Simulation summary

gaseous Ru(PH3), name: (phosphine)ruthenium
functional: ωB97M-V//ωB97X-D3(BJ)
remark: not checked against measurements; a species has a lower, rearranged form; spin-contaminated
electron affinity at the fixed neutral geometry: 0.32 eV

reaction Ru(CH2CHCHCH2)(PhEt)* → Ru(cyclo[C(CH2CH2)CHCHCHCHCH])(CH2CHCHCH2)* + H* on Ru(10-15), PhEt: ethylbenzene
functional: RPBE//rev-vdW-DF2
remark: DFT didn't follow the whole path; further bonds break past the saddle
intrinsic activation energy of the surface step, from the adsorbed reactant: 1.14 eV
transition-state energy referenced to the vapour-phase reactant: -0.61 eV

InGaZnO₄ in the amorphous state, Ga atom (bonded to 4 O; 2.46 Å from the defect) at interstitial H (charge +1; as a hydroxyl; nearest metals Zn at 2.3 Å, Ga at 2.5 Å, Zn at 2.6 Å, Ga at 2.7 Å and Zn at 3.4 Å)
functional: DFT-r2SCAN
remark: such values missed their lab check; a learned potential made the glass
nuclear quadrupole coupling constant C_Q of ⁷¹Ga: 11.4 MHz
EFG asymmetry parameter η: 0.51

t-Hf₀.₅Zr₀.₅O₂:Pb (P42/nmc) with 9.38% Pb on the cation sublattice and 4.69% charge-compensating V_O on the O sublattice, unstressed, disorder represented by a single Zr₁₅Hf₁₄Pb₃O₆₁ quasirandom cell
functional: DFT-HSE06
remark: the same calculation in r2SCAN+rVV10 missed its lab check; the tetragonal cell is distorted, and is tetragonal only on average
average low-frequency dielectric constant at constant strain: 28.6
minimum principal static dielectric constant (clamped, constant strain): 24.1
median principal value of the static relative permittivity tensor, constant strain: 29.3
highest principal static relative permittivity at constant strain: 32.4

zinc blende AlAs, Cl at the As position
functional: DD-RSH-CAM
upper limit of the stable charge-state range: 2 e
lowest stable net charge: 0.00 e

t-ZrO₂:Gd (P42/nmc) with 6.25% Gd on the cation sublattice and 1.56% charge-compensating V_O on the O sublattice, +3% biaxial strain relative to the polar phase's (111) plane, lowest-energy orientation for this phase, one Zr₃₀Gd₂O₆₃ SQS cell
functional: DFT-PBEsol
remark: the same calculation in r2SCAN+rVV10 missed its lab check; the tetragonal cell is distorted, and is tetragonal only on average
energy with respect to the monoclinic-phase film: 16.9 meV per formula unit

cubic diamond (C), O at a substitutional site, charge -1, spin 1/2, about Cs symmetry, nucleus: O with 2 C at 1.39 Å, part of the defect, 2.03 Å from the atom with the most spin
functional: DFT-HSE06
p-orbital spin population in the atom's PAW sphere: 0.077 electrons

the reaction H2O* + O* → 2 OH* on Al-terminated Al3Ti(110)
functional: r²SCAN+rVV10//rev-vdW-DF2
remark: not checked against measurements
reaction energy at infinite separation of the adsorbed species: -0.25 eV

4H-SiC in P63mc, Si on C's site next to interstitial C, 4H polytype, charge 0, C1 symmetry, local vibrational mode: the 2nd highest of 3
functional: HSE06 at r²SCAN's lattice
remark: may lie within the host's longitudinal optical band
harm. freq.: 1017 cm-1

aluminum- and titanium-doped Pca2_1 HfO₂ with the two dopants on 12.5% and 6.25% of the cation sites respectively and 3.12% of the O sites vacant for charge compensation, stress-free, one SQS (Hf₂₆Al₄Ti₂O₆₂), homogeneous switching, polar layers become spacers and spacers become polar
functional: DFT-r2SCAN
remark: not checked against measurements; the polar phase is strongly distorted
energy of the polarization-reversed state with respect to the starting state, for a fixed dopant arrangement: 12.9 meV per formula unit
P_s along c (ΔP/2): 38.9 μC cm⁻²

gaseous AgCl(CO)⁻, doublet, anion of: carbonylchlorosilver
functional: ωB97X-D3(BJ)
zero point energy (ZPE): 0.176 eV

gas-phase reaction AlMe2(OEt) → AlMe(OEt) + Me
functional: ωB97M-V//PBE0-D3(BJ)
remark: not checked against measurements
enthalpy of bond dissociation at 298 K: 356.2 kJ mol⁻¹
Gibbs free energy change of the reaction at 298 K and 1 bar: 311 kJ mol⁻¹
Gibbs free energy change of the reaction at 500 K and 1 bar: 280 kJ mol⁻¹
Gibbs free energy change of the reaction at 700 K and 1 bar: 248 kJ mol⁻¹

polar orthorhombic (Pca21) Hf₀.₅Zr₀.₅O₂ with Zn on 3.12% of the cation sites and compensating vacancies on 1.56% of the O sites, (001) film, biaxial strain ε = 0%, one quasi-random cation arrangement in a Zr₁₆Hf₁₅ZnO₆₃ cell
functional: r²SCAN+rVV10
ECN of O: 3.4
d_mean(O), bond length: 2.133 angstrom

polar orthorhombic (Pca21) HfO2 with Ta on 6.25% of the cation sites and N on 3.12% of the anion sites, stress-free, one quasi-random Hf30Ta2O62N2 cell
functional: DFT-HSE06
average low-frequency dielectric constant at constant strain: 21.8
low-frequency dielectric constant along [100], the long axis, at constant strain: 18.8
static relative permittivity ε_r along the b axis at constant strain: 23.4
κ along the polar axis c (static, fixed strain): 23.1

R3m-structured InGaZnO₄ with 4.9×10²⁰ Hf atoms per cubic centimeter in place of 4% of its Ga atoms, non-SOC calculation, crystal with distinct Ga and Zn layers, ordered array of charge-neutral dopants, undoped lattice constants from r2SCAN
functional: DFT-r2SCAN
remark: not checked against measurements
shift of the valence band maximum on doping, referenced to the host atomic cores: -0.015 eV
spectral weight retained by the valence band edge: 97 %
Hf contribution to the valence band maximum: 0.1 %
E_C(doped) − E_C(undoped) with the host cores aligned: 0.012 eV
fraction of spectral weight preserved at the conduction band edge: 99 %
hafnium character of the conduction band edge: 0.4 %

the reaction Rh(MeCp)(chd)* → Rh(cyclo[CH2CHCHCHCHCH])(MeCp)* + H* on Rh(111), chd: 1,3-cyclohexadiene
functional: RPBE//rev-vdW-DF2
remark: this method puts whole depositions too far uphill
reaction energy at infinite separation of the adsorbed species: -0.91 eV